| compound | symmetry | method | incompressibility [GPa] |
|---|---|---|---|
| ScCuAlSn | Pmmm | PBEsol | 94 |